Simulation summary

reaction Mo((CH3)3CN)2(N(CH3)2)2* + O* → Mo((CH3)3CN)2(CH3NCH2)(N(CH3)2)* + OH* on Mo(321) by harmonic transition-state theory on optB88-vdW//rev-vdW-DF2 (remark: the same calculation in rev-vdW-DF2 missed its lab check on barriers; only an estimate, as no saddle converged) → log10 of the forward rate constant in s⁻¹ (200 °C, per site at unit coverages) 0.6, log10 of the forward rate constant in s⁻¹ (300 °C, per site at unit coverages) 2.6, log10 of the forward rate constant in s⁻¹ (400 °C, per site at unit coverages) 3.9, log10 of the backward rate constant in s⁻¹ (300 °C, per site at unit coverages) -2.0
reaction C6H6* → cyclo[CCHCHCHCHCH]* + H* on Mo/N-terminated β-Mo2N(001) by harmonic transition-state theory on rev-vdW-DF2 (remark: this method missed its lab check on barriers) → log10 of the forward rate constant in s⁻¹ (200 °C) 2.1, log10 of the forward rate constant in s⁻¹ (300 °C) 4.0, log10 of the forward rate constant in s⁻¹ (400 °C) 5.3, log10 of the backward rate constant in s⁻¹ (300 °C, per site at unit coverages) 6.6, log10 of the reaction probability per collision from the gas (300 °C) 0.0
reaction Al(N(CH3)2)3I* → Al(N(CH3)2)2I* + N(CH3)2* on Al-terminated θ-CuAl2(001) by harmonic transition-state theory on optB88-vdW//rev-vdW-DF2 (remark: the same calculation in rev-vdW-DF2 missed its lab check on barriers; DFT didn't follow the whole path) → log10 of the forward rate constant in s⁻¹ (200 °C) 6.1, log10 of the forward rate constant in s⁻¹ (300 °C) 7.3, log10 of the forward rate constant in s⁻¹ (400 °C) 8.1, log10 of the backward rate constant in s⁻¹ (300 °C, per site at unit coverages) 5.1
dissociation of adsorbed Al(N(CH₃)₂)2Cl into adsorbed Al(N(CH₃)₂)Cl and N(CH₃)₂ on Al/Co-terminated CoAl(110) by harmonic transition-state theory on RPBE//rev-vdW-DF2 (remark: the barrier may be far too high, as the path may not begin at the reactant's lowest pose) → log10 of the forward rate constant in s⁻¹ (200 °C) 3.8, log10 of the forward rate constant in s⁻¹ (300 °C) 5.3, log10 of the forward rate constant in s⁻¹ (400 °C) 6.3, log10 of the backward rate constant in s⁻¹ (300 °C, per site at unit coverages) 5.1, log10 of the reaction probability per collision from the gas (300 °C) -6.3
reaction Ru(C2H5)Cp(CO)* → Ru(C2H5)(Cp)* + CO* on Ru(0001) by harmonic transition-state theory on optB88-vdW//rev-vdW-DF2 (remark: the same calculation in rev-vdW-DF2 missed its lab check on barriers) → log10 of the forward rate constant in s⁻¹ (200 °C) 12.3, log10 of the forward rate constant in s⁻¹ (300 °C) 12.6, log10 of the forward rate constant in s⁻¹ (400 °C) 12.7, log10 of the backward rate constant in s⁻¹ (300 °C, per site at unit coverages) 9.3
dissociation step *WO(CH₃)F₃ → *WOF₃ + *CH₃ on the (110) facet of W by harmonic transition-state theory on RPBE//rev-vdW-DF2 → log10 of the forward rate constant in s⁻¹ (200 °C) 7.5, log10 of the forward rate constant in s⁻¹ (300 °C) 8.5, log10 of the forward rate constant in s⁻¹ (400 °C) 9.3, log10 of the backward rate constant in s⁻¹ (300 °C, per site at unit coverages) -3.1
reaction Co(EtCp)* + O* → Co* + cyclo[C(CH2CH3)(O)CHCHCHCH]* on Co(0001) by harmonic transition-state theory on r2SCAN+rVV10//rev-vdW-DF2 (remark: the same calculation in rev-vdW-DF2 missed its lab check on barriers; its magnetic state may differ from rev-vdW-DF2's; a lower path, on which other bonds change too, may exist) → log10 of the forward rate constant in s⁻¹ (200 °C, per site at unit coverages) -9.2, log10 of the forward rate constant in s⁻¹ (300 °C, per site at unit coverages) -5.4, log10 of the forward rate constant in s⁻¹ (400 °C, per site at unit coverages) -2.8, log10 of the backward rate constant in s⁻¹ (300 °C, per site at unit coverages) 2.6
the reaction CHNH* → HCN* + H* on Si-terminated TaSi2(10-12) by harmonic transition-state theory on RPBE//rev-vdW-DF2 (remark: the surface itself rearranges) → log10 of the forward rate constant in s⁻¹ (200 °C) 3.1, log10 of the forward rate constant in s⁻¹ (300 °C) 4.9, log10 of the forward rate constant in s⁻¹ (400 °C) 6.2, log10 of the backward rate constant in s⁻¹ (300 °C, per site at unit coverages) 4.0
fragmentation of an adsorbed star-shaped C4 cluster into adsorbed CCC and a carbon adatom on silicon-terminated NiSi₂(111), star-C4: three bare carbon atoms around a fourth by harmonic transition-state theory on RPBE//rev-vdW-DF2 (remark: the surface itself rearranges; the barrier may be far too high, as the path may not begin at the reactant's lowest pose) → log10 of the forward rate constant in s⁻¹ (200 °C) 7.9, log10 of the forward rate constant in s⁻¹ (300 °C) 8.9, log10 of the forward rate constant in s⁻¹ (400 °C) 9.7, log10 of the backward rate constant in s⁻¹ (300 °C, per site at unit coverages) -1.2
surface reaction RhHCl₂* + H* ⟶ RhCl₂* + H₂* on the Al/Rh-terminated RhAl(110) slab by harmonic transition-state theory on rev-vdW-DF2 (remark: this method missed its lab check on barriers) → log10 of the forward rate constant in s⁻¹ (200 °C, per site at unit coverages) 5.6, log10 of the forward rate constant in s⁻¹ (300 °C, per site at unit coverages) 7.0, log10 of the forward rate constant in s⁻¹ (400 °C, per site at unit coverages) 7.9, log10 of the backward rate constant in s⁻¹ (300 °C, per site at unit coverages) 8.6
reaction CH2NH2* → CHNH2* + H* on Si-terminated ZrSi2(021) (axes c < a < b) by harmonic transition-state theory on rev-vdW-DF2 (remark: this method missed its lab check on barriers) → log10 of the forward rate constant in s⁻¹ (200 °C) 1.4, log10 of the forward rate constant in s⁻¹ (300 °C) 3.4, log10 of the forward rate constant in s⁻¹ (400 °C) 4.8, log10 of the backward rate constant in s⁻¹ (300 °C, per site at unit coverages) 4.5
elementary step BN* → B* + N* on the Si-terminated (011) facet of PtSi (indexed in the cell with b < a < c) by harmonic transition-state theory on rev-vdW-DF2 (remark: this method missed its lab check on barriers; the surface itself rearranges; the barrier may be far too high, as the path may not begin at the reactant's lowest pose) → log10 of the forward rate constant in s⁻¹ (200 °C) -16.2, log10 of the forward rate constant in s⁻¹ (300 °C) -11.1, log10 of the forward rate constant in s⁻¹ (400 °C) -7.5
the reaction CH3* → CH2* + H* on Hf/N-terminated HfN(100) by harmonic transition-state theory on optB88-vdW//rev-vdW-DF2 (remark: the same calculation in rev-vdW-DF2 missed its lab check on barriers; the program warned about an electronic state) → log10 of the forward rate constant in s⁻¹ (200 °C) -2.4, log10 of the forward rate constant in s⁻¹ (300 °C) 0.1, log10 of the forward rate constant in s⁻¹ (400 °C) 1.9, log10 of the backward rate constant in s⁻¹ (300 °C, per site at unit coverages) 5.7
HN(CH₃)₂ ligand detachment from Ti(HN(CH₃)₂)(NH₂)* to give Ti(NH₂)* and HN(CH₃)₂* on the N/Ti termination of TiN(100) by harmonic transition-state theory on r2SCAN+rVV10//rev-vdW-DF2 (remark: the same calculation in rev-vdW-DF2 missed its lab check on barriers) → log10 of the forward rate constant in s⁻¹ (200 °C) 2.6, log10 of the forward rate constant in s⁻¹ (300 °C) 4.4, log10 of the forward rate constant in s⁻¹ (400 °C) 5.6, log10 of the backward rate constant in s⁻¹ (300 °C, per site at unit coverages) 6.8
the reaction CH2C(CH2)O* + O* → CH2C(CH)O* + OH* on Cu(111) by harmonic transition-state theory on rev-vdW-DF2 (remark: this method missed its lab check on barriers) → log10 of the forward rate constant in s⁻¹ (200 °C, per site at unit coverages) 1.4, log10 of the forward rate constant in s⁻¹ (300 °C, per site at unit coverages) 3.4, log10 of the forward rate constant in s⁻¹ (400 °C, per site at unit coverages) 4.8, log10 of the backward rate constant in s⁻¹ (300 °C, per site at unit coverages) 7.2
the reaction CH2C(CH)O* → CH2CO* + CH* on Ir(111) by harmonic transition-state theory on RPBE//rev-vdW-DF2 → log10 of the forward rate constant in s⁻¹ (200 °C) 8.0, log10 of the forward rate constant in s⁻¹ (300 °C) 8.9, log10 of the forward rate constant in s⁻¹ (400 °C) 9.5, log10 of the backward rate constant in s⁻¹ (300 °C, per site at unit coverages) 4.6
Al–F bond scission on Al-terminated RuAl(100) (*Al(CH₃CH(CH₂)CH₃)F₂ → *Al(CH₃CH(CH₂)CH₃)F + *F) by harmonic transition-state theory on rev-vdW-DF2 (remark: this method missed its lab check on barriers) → log10 of the forward rate constant in s⁻¹ (200 °C) 1.8, log10 of the forward rate constant in s⁻¹ (300 °C) 3.7, log10 of the forward rate constant in s⁻¹ (400 °C) 5.1, log10 of the backward rate constant in s⁻¹ (300 °C, per site at unit coverages) 10.3, log10 of the reaction probability per collision from the gas (300 °C) 0.0
the reaction Rh(CF3C(O)CC(CF3)O)* → Rh* + CF3C(O)CC(CF3)O* on Rh(211) by harmonic transition-state theory on rev-vdW-DF2 (remark: this method missed its lab check on barriers; an earlier saddle may be higher) → log10 of the forward rate constant in s⁻¹ (200 °C) 7.0, log10 of the forward rate constant in s⁻¹ (300 °C) 8.0, log10 of the forward rate constant in s⁻¹ (400 °C) 8.7, log10 of the backward rate constant in s⁻¹ (300 °C, per site at unit coverages) 11.2
reaction Ni(CH2CHCH2)(Cp)* → Ni(Cp)* + CH2CHCH2* on Ni(111) by harmonic transition-state theory on r2SCAN+rVV10//rev-vdW-DF2 (remark: the same calculation in rev-vdW-DF2 missed its lab check on barriers; the path may rise further; only an estimate, as no saddle converged) → log10 of the forward rate constant in s⁻¹ (200 °C) 6.1, log10 of the forward rate constant in s⁻¹ (300 °C) 7.1, log10 of the forward rate constant in s⁻¹ (400 °C) 7.8, log10 of the backward rate constant in s⁻¹ (300 °C, per site at unit coverages) -7.7, log10 of the reaction probability per collision from the gas (300 °C) -0.1
CH₃CH₂NHCH₃_ad → CH₃CHNHCH₃_ad + H_ad on δ-Ni₂Si (100) (Ni-terminated, axes b < a < c) by harmonic transition-state theory on RPBE//rev-vdW-DF2 → log10 of the forward rate constant in s⁻¹ (200 °C) 1.7, log10 of the forward rate constant in s⁻¹ (300 °C) 3.7, log10 of the forward rate constant in s⁻¹ (400 °C) 5.1, log10 of the backward rate constant in s⁻¹ (300 °C, per site at unit coverages) 8.6, log10 of the reaction probability per collision from the gas (300 °C) -8.8
reaction Ta((CH3)3CN)(NH3)* → Ta((CH3)3CN)* + NH3* on N-terminated ε-TaN(10-11) by harmonic transition-state theory on RPBE//rev-vdW-DF2 (remark: the barrier may be too low, as DFT didn't follow the whole path) → log10 of the forward rate constant in s⁻¹ (200 °C) 8.5, log10 of the forward rate constant in s⁻¹ (300 °C) 9.3, log10 of the forward rate constant in s⁻¹ (400 °C) 9.8, log10 of the backward rate constant in s⁻¹ (300 °C, per site at unit coverages) 7.8
cleavage of fluorine from surface-bound SiHF, with SiH and F both staying adsorbed, on NbSi₂(101̄2) terminated by silicon by harmonic transition-state theory on optB88-vdW//rev-vdW-DF2 (remark: the same calculation in rev-vdW-DF2 missed its lab check on barriers; the surface itself rearranges) → log10 of the forward rate constant in s⁻¹ (200 °C) 5.7, log10 of the forward rate constant in s⁻¹ (300 °C) 6.9, log10 of the forward rate constant in s⁻¹ (400 °C) 7.8, log10 of the backward rate constant in s⁻¹ (300 °C, per site at unit coverages) 6.8
dissociation of adsorbed CH₃NCCH₂ into adsorbed CH₃N and adsorbed CH₂C on the Ru/Si-terminated (110) surface of CsCl-type RuSi by harmonic transition-state theory on optB88-vdW//rev-vdW-DF2 (remark: the same calculation in rev-vdW-DF2 missed its lab check on barriers) → log10 of the forward rate constant in s⁻¹ (200 °C) 4.3, log10 of the forward rate constant in s⁻¹ (300 °C) 6.0, log10 of the forward rate constant in s⁻¹ (400 °C) 7.2, log10 of the backward rate constant in s⁻¹ (300 °C, per site at unit coverages) 1.2, log10 of the reaction probability per collision from the gas (300 °C) 0.0
dissociation step *Al(CH₃)₂Cl → *Al(CH₃)Cl + *CH₃ on the (110) facet of NiAl terminated by both Al and Ni by harmonic transition-state theory on rev-vdW-DF2 (remark: this method missed its lab check on barriers) → log10 of the forward rate constant in s⁻¹ (200 °C) 9.7, log10 of the forward rate constant in s⁻¹ (300 °C) 10.2, log10 of the forward rate constant in s⁻¹ (400 °C) 10.6, log10 of the backward rate constant in s⁻¹ (300 °C, per site at unit coverages) 10.6, log10 of the reaction probability per collision from the gas (300 °C) 0.0